Computed values

single Hf-for-Sc substitution in the terminating Sc plane of ScSi(010), axes c < a < b by rev-vdW-DF2 (remark: this method missed its lab check on pure metals; run without spin, though it may be magnetic; reference state: run without spin, though it may be magnetic) -> E$_{seg}$ (vs. equivalent site 4.8 Å deep, negative when this site is preferred) 0.73 eV
Ge(100)-(2×1) with OH-Ge-Ge-H dimers, all oriented the same way along the row, reaction O-H* + Ti(NMe2)4 → O-Ti(NMe2)3* + HNMe2 (first ligand exchange), 1.28 nm² cell by r2SCAN+rVV10 (remark: not checked against measurements) -> ΔE$_{ads}$ before reaction (negative if bound) -0.97 eV, net reaction energy including product desorption, from separated reactants to separated products -1.40 eV, E(adsorbed products) − E(separated reactants), before desorption -1.58 eV, product desorption energy 0.18 eV